First-principles data

compound	symmetry	case	functional	electron affinity (EA) [eV]
PtSrBaO3(100)	No. 12	12.9-Å-thick slab	DFT (PBEsol)	1.58